compound; system; theory; remark; relative enthalpy at 298 K (vs. separated reactants) [kJ/mol]
reaction intermediate for the protolytic cleavage Mo(CH2CHCH2)4 + HI → Mo(CH2CHCH2)3I + CH3CHCH2 (gas phase); singlet electronic state, Mo still bonded to C and H newly bonded to C, no other reacting bonds present; ωB97M-V//ωB97X-D3(BJ); not checked against measurements; 21.0
product complex of the gas-phase ligand exchange Sb(N(CH3)2)3 + Zn(C2H5)2 → Sb(N(CH3)2)2(C2H5) + Zn(N(CH3)2)(C2H5); singlet spin state; ωB97M-V//ωB97X-D3(BJ); not checked against measurements; -87.6
exit-channel complex of the gas-phase protolysis WCl6 + (CH3)3CNH2 ⟶ W((CH3)3CNH)Cl5 + HCl; singlet spin state; ωB97M-V//ωB97X-D3(BJ); not checked against measurements; 39.2
pre-reaction complex of the gas-phase ligand exchange BBr2CH3 + Al(CH3)3 → BBr(CH3)2 + Al(CH3)2Br; singlet spin state; PW6B95-D3(BJ)//ωB97X-D3(BJ); not checked against measurements; -35.9
pre-reaction complex of the gas-phase ligand exchange GaH(CH3)2 + BH3 → GaH2(CH3) + BH2CH3; singlet spin state; r2SCAN-D4//ωB97X-D3(BJ); not checked against measurements; -163.4
entrance-channel complex of the gas-phase CuI + CH3CH2I → Cu(C2H5)I2 oxidative addition; singlet spin state; PW6B95-D3(BJ)//ωB97X-D3(BJ); not checked against measurements; -107.0
reactant complex of the gas-phase ligand exchange Ru(CH3)Cp(CO)2 + Zn(C2H5)2 → Ru(C2H5)Cp(CO)2 + Zn(C2H5)(CH3); singlet spin state; PW6B95-D3(BJ)//ωB97X-D3(BJ); not checked against measurements; -21.8
the reactant complex of the gas-phase abstraction Al(C2H5)3 + Cl → Al(C2H4)(C2H5)2 + HCl; doublet; r2SCAN-D4//ωB97X-D3(BJ); not checked against measurements; -266.0
product complex of the gas-phase reaction Mo(N(CH3)2)4 + Si(OH)(NH2)3 → Mo(OSi(NH2)3)(N(CH3)2)3 + HN(CH3)2; "singlet; second reactant: a molecular model of a silanol on nitride; surface modeled: silicon nitride"; ωB97M-V//ωB97X-D3(BJ); "not checked against measurements; spin-contaminated"; -82.0
pre-reaction complex of the gas-phase ligand exchange ReCl5 + SiH2Cl2 → ReHCl4 + SiHCl3; triplet state; ωB97M-V//ωB97X-D3(BJ); "not checked against measurements; strong spin-orbit coupling is left out"; -10.0
pre-reaction complex of the gas-phase ligand exchange WOF4 + SiH(CH3)3 → WH(O)F3 + SiF(CH3)3; singlet spin state; PBE0-D3(BJ)//ωB97X-D3(BJ); not checked against measurements; -38.4
product complex of the gas-phase abstraction Ru(CH2CHCH2)2(cod) + CH3 → Ru(cyclo[CH2CH2CHCHCH2CHCHCH])(CH2CHCH2)2 + CH4; "doublet; cod: 1,5-cyclooctadiene"; r2SCAN-D4//ωB97X-D3(BJ); not checked against measurements; -64.8
intermediate of the gas-phase reaction Hf(CH3O)(MeCp)2(CH3) + HOSiH2OSiH2OH → Hf(OSiH2OSiH2OH)(CH3O)(MeCp)2 + CH4; "singlet, whose only reacting bonds are the old H-O and the new H-C, off the path; path: direct proton transfer from the second OH; second reactant: a molecular model of a pair of neighbouring silanols; surface modeled: silica"; r2SCAN-D4//ωB97X-D3(BJ); not checked against measurements; -225.1
initial complex formed between AlH(CH3)2 and PH3 in the gas phase before protolytic cleavage to AlH(CH3)(PH2) and CH4; singlet spin state; ωB97M-V//ωB97X-D3(BJ); not checked against measurements; -42.0
the product complex of the gas-phase ligand exchange Co(tmeda)Cl2 + SiH2I2 → Co(tmeda)ClI + SiH2ClI; "quartet; tmeda: tetramethylethylenediamine"; PBE0-D3(BJ)//ωB97X-D3(BJ); not checked against measurements; -51.4
product complex for the gas-phase ligand-exchange reaction TaH3F2 + SiH4 → TaH4F + SiH3F; singlet spin state; PBE0-D3(BJ)//ωB97X-D3(BJ); not checked against measurements; 21.9